crystal; space group; theory; computed bandgap [eV]
In2MgSe2S2; R-3m; DD-r2SCANH with spin-orbit coupling; 2.6